Calculations on CuHg2BS4(100) (I-4, #82) (8.2 Å thin film) with DFT-r2SCAN (remark: doubtful: a missing or small moment may come from starting with too little spin, or none) yield an electron work function of 5.46 eV.